| Crystal | Symmetry | System | Functional | Remark | Result |
|---|---|---|---|---|---|
| silanol-terminated SiO2 (α-cristobalite, (101) face) with 4.9 single ≡Si–OH sites per nm² | - | O atom (in C6H20GeHfN3O3; bonded to H and Ge; donating an H bond to N; one of 2 alike) of the adsorbed product of the step Ge-O-H* + Hf(NMe2)4 → Ge-O-Hf(NMe2)3* + HNMe2 (earlier: GeCl4 binds at O-H and loses Cl as HCl, then H2O replaces the grafted group's Cl with OH, releasing HCl (three times)), coverage 0.61 per nm² | r2SCAN on r2SCAN+rVV10 geometries | the product may have lower forms | atoms-in-molecules (AIM) charge on O in the ground state -1.26 e; final-state Bader charge of O, including the core-hole charge -0.76 e; core-hole-induced increase in the adsorbate's Bader electron count (overestimates CT) 0.14; range of initial-state O 1s core-level shifts among like atoms (max − min) 0.32 eV |
| baddeleyite-type HfO2 | - | B interstitial (B_{i}), charge -1, atom: O with 1 B at 1.41 Å and 3 Hf at 2.12 to 2.27 Å, 1.4 Å from the defect | DFT-r2SCAN | - | QTAIM atomic charge of O in the ground state -1.51 e; O Bader charge variation ΔQ with respect to the perfect lattice -0.22 e |
| alpha-Al2O3 | R-3c | substitutional Ru on the Al site (Ru_{Al}), charge -1, atom: O with 3 Al at 1.80 to 1.92 Å and 1 Ru at 2.07 Å, 2.1 Å from the defect | DFT-r2SCAN | - | QTAIM atomic charge of O in the ground state -1.56 e; O Bader charge variation ΔQ with respect to the perfect lattice 0.11 e |